PET-OMat-S (machine-learned potential) gives ScAgAu (I4mm, #107) an E_f of -0.60 eV/atom.

RPA@r²SCAN gives B3P2Sb (P-4m2) an E_f of -0.14 eV/atom.

r²SCAN+SOC predicts that MgSc2Hf (P4/mmm, #123) has an E_f of -0.04 eV/atom.

r²SCAN+D3(BJ) gives NaLiCu2S2 (Imm2) an E_f of -0.83 eV/atom.

optB88-vdW gives Al6ZrSn (Amm2, #38) (remark: doubtful: it includes the strain energy of another functional's geometry) an E_f of -0.09 eV/atom.

AM05 gives MgAu2AgAl2 (P-3m1, #164) (remark: doubtful: it includes the strain energy of another functional's geometry) an E_f of -0.38 eV/atom.

HSE gives Ga4AsSb3 (Pmm2, #25) an E_f of -0.28 eV/atom.

LDA gives Ga3AlN2Sb2 (Cm, #8) (remark: doubtful: it includes the strain energy of another functional's geometry) an E_f of -0.35 eV/atom.